DFT results

When neutral As_{i} in InAl3P3As [Pmm2, no. 25] (supercell of 32 atoms) is calculated with HSE06 hybrid DFT, the computed widest gap near the Fermi level is 0.763 eV and the computed gap between filled and empty levels is 0.000 eV.
We ran DFT (PBEsol) on SnGeSeTe [R3m, no. 160] and found that its computed widest gap near the Fermi level is 0.217 eV and its computed gap between filled and empty levels is 0.217 eV.
When a neutral O interstitial in Ga3AlNAs3 [Pmm2] (32-atom cell) is calculated with HISS, the computed widest gap near the Fermi level is 1.307 eV and the computed gap between filled and empty levels is 1.307 eV.
When Al_{Ge} in Na2GeHfSe4 [P2/m, no. 10] (1-in-4 replacement) is calculated with HSE06 hybrid DFT, the computed widest gap near the Fermi level is 1.157 eV and the computed gap between filled and empty levels is 0.000 eV.
We ran DFT (PBEsol) on N_{O} in a sheet of Sr2ZnO2I2 (1-in-8 replacement) (remark: doubtful: the moment doesn't fit the electron count, so bands are partly filled on this k-mesh) and found that its computed widest gap near the Fermi level is 1.535 eV and its computed gap between filled and empty levels is 0.000 eV.
We ran TASK on Mg2SiO4 [Fd-3m, no. 227] and found that its computed widest gap near the Fermi level is 7.552 eV and its computed gap between filled and empty levels is 7.552 eV. Experiment gives Mg2SiO4 (forsterite, Pnma) a band gap of 8.7 eV (300 K, normal-incidence specular reflectance).
We ran HSE06 hybrid DFT on MgFeAlO4 [Imma, no. 74] and found that its computed widest gap near the Fermi level is 4.132 eV, its computed gap between filled and empty levels is 4.132 eV and its largest spin moment on one atom is 4.162 μB.
When CaAgSeCl [R-3m, no. 166] is calculated with DSH, the computed widest gap near the Fermi level is 3.413 eV and the computed gap between filled and empty levels is 3.413 eV.
When Br_{O} (next to 1 Nb) in tetragonal perovskite KNbO3 (1-in-18 replacement) is calculated with HSE06 hybrid DFT, the computed widest gap near the Fermi level is 2.924 eV and the computed gap between filled and empty levels is 0.000 eV.
We ran HSE06 hybrid DFT on a neutral O interstitial in Rb4IrO4 [C2/m] (36-atom cell) (remark: doubtful) and found that its computed widest gap near the Fermi level is 1.566 eV.
We ran HSE06 hybrid DFT on GdS2 [P21/c] and found that its computed widest gap near the Fermi level is 0.873 eV, its computed gap between filled and empty levels is 0.873 eV and its largest spin moment on one atom is 7.021 μB.
We ran revM11 on neutral V_{Ge} in Hg2SnGeAs4 [I-4, no. 82] (supercell of 32 atoms) (remark: doubtful) and found that its computed widest gap near the Fermi level is 0.608 eV and its computed gap between filled and empty levels is 0.608 eV.
We ran HISS on a neutral Te vacancy (next to 2 In) in In2Ga2STe5 [Cm] (30-atom cell) (remark: doubtful) and found that its computed widest gap near the Fermi level is 0.873 eV and its computed gap between filled and empty levels is 0.873 eV.
We ran r2SCAN meta-GGA on a neutral S vacancy in MgHg4STe4 [Imm2] (50-atom cell) and found that its computed widest gap near the Fermi level is 0.464 eV and its computed gap between filled and empty levels is 0.464 eV.
We ran HSE06+D3(BJ) on Ge2S3Se [Cm] and found that its computed widest gap near the Fermi level is 2.686 eV and its computed gap between filled and empty levels is 2.686 eV.
We ran r2SCAN meta-GGA on neutral V_{K} in K2SrCr2O8 [R-3m, no. 166] (supercell of 26 atoms) and found that its computed widest gap near the Fermi level is 2.737 eV and its computed gap between filled and empty levels is 0.000 eV.
When neutral Li_{i} in YSc5InN7 [Cm, no. 8] (supercell of 28 atoms) is calculated with r2SCAN+D3(BJ), the computed widest gap near the Fermi level is 1.036 eV and the computed gap between filled and empty levels is 0.000 eV.
We ran HSE06 hybrid DFT on KLaTi2O6 [Imm2] and found that its computed widest gap near the Fermi level is 3.485 eV and its computed gap between filled and empty levels is 3.485 eV.
We ran r2SCAN meta-GGA on a neutral Ge vacancy in AgGeTaO5 [C2/c] (32-atom cell) and found that its computed widest gap near the Fermi level is 3.050 eV and its computed gap between filled and empty levels is 0.172 eV.
When neutral V_{Y} in YGaF6 [Fm-3m, no. 225] (supercell of 32 atoms) is calculated with HSE06 hybrid DFT, the computed widest gap near the Fermi level is 7.923 eV, the computed gap between filled and empty levels is 0.060 eV, the net spin moment of the cell is 3 μB and the largest spin moment on one atom is 0.440 μB.
When ordered Sc0.5In0.5N [P4mm, no. 99] is calculated with HSE06 hybrid DFT, the computed widest gap near the Fermi level is 1.458 eV and the computed gap between filled and empty levels is 1.458 eV.
We ran r2SCAN+rVV10 on Cr substituting for Bi in Bi2Al4O9 [Pbam] (1 in 4) and found that its computed widest gap near the Fermi level is 2.123 eV and its computed gap between filled and empty levels is 2.123 eV.
We ran DFT (PBEsol) on Ge_{Ga} (site 3 of 4) in InGa4P4As [Imm2, no. 44] (1-in-12 replacement) and found that its computed widest gap near the Fermi level is 0.727 eV and its computed gap between filled and empty levels is 0.000 eV.
We ran rMS-RPBEl on In2GaP3 [P21] and found that its computed widest gap near the Fermi level is 1.245 eV and its computed gap between filled and empty levels is 1.245 eV.